r²SCAN gives Re₂BeB₃ in No. 156 a shear elastic modulus of 212 GPa and a modulus of elasticity of 511 GPa. r²SCAN predicts that Ag₄AsPS₆ in No. 8 has a shear elastic modulus of 14 GPa and a modulus of elasticity of 39 GPa.